At the r²SCAN+rVV10 level, NaTa2O4Cl3 (space group I4/mmm) shows a density of 5.02 g/cm³, an energy above competing phases of 89 meV/atom and a cohesive energy of 5.81 eV/atom.